Calculated properties

Formula	Case	Functional	Remark	Core-level Zn 2p3/2 binding energy (from the vacuum level of the adsorbate-free surface, calibrated to one measured line) [eV]
pristine am-InGaZnO4 surface	surface Zn atom (bonded to 3 O, and to F of the adsorbate; 1.6 Å below the adsorbate-free surface's top heavy atom) beside reacted NF3 (split into NO (with O from the slab, on O), F (on In and Zn) and 2 × F (on Ga)), 0.86 nm⁻² coverage	r²SCAN ΔSCF on r²SCAN+rVV10 geometries	its lab check passed, but had no case like this; one small patch, and a learned potential made the glass; its calibration, in a metal, may not carry over; other products may be lower	1028.11